DFT results

compound, symmetry, case, theory, result, experiment
monoclinic Ag2 Pt3, C2/m, -, DFT (PBEsol), volume per atom 15 Å³/atom, -
trigonal Ca1 Ir1 La1, P3m1, -, r2SCAN meta-GGA, formation energy from the elements -0.5 eV/atom, -
BaMoO4, I41/a, on the lattice of PbMoO4, optB86b-vdW, calculated band gap E_g 4.1 eV, "unstrained BaMoO4 (scheelite, I41/a): optical gap 4.47 eV (powder, ball-milled 30 min at 850 rpm, crystallite size 27 nm, UV-Vis absorption)"
monoclinic Au2 Cs1 K2 P2 Rb1, Pm, -, r2SCAN meta-GGA, formation energy from the elements -0.6 eV/atom, -